Computed values

Crystal & System & Theory & Remark & Result \\
\hline
gaseous RuO2I2 & name: diiododioxoruthenium & ωB97X-D3(BJ) & - & vibrational zero-point energy 0.221 eV; lowest harmonic vibrational frequency 76 cm-1; highest ν$_{harm}$ 1073 cm-1 \\
gaseous AlH(nPr) & name: hydrido(propyl)aluminium & ωB97X-D3(BJ) & - & vibrational zero-point energy 2.696 eV \\
gaseous Ir(O2CH)⁻ & doublet, rearranged, anion of: (formato)iridium & ωB97X-D3(BJ) & a ground state's spin is unsure & vibrational zero-point energy 0.618 eV; lowest harmonic vibrational frequency 136 cm-1; highest ν$_{harm}$ 2944 cm-1 \\
gaseous YI & name: yttrium monoiodide & ωB97X-D3(BJ) & - & vibrational zero-point energy 0.015 eV; harm. freq. 246 cm-1 \\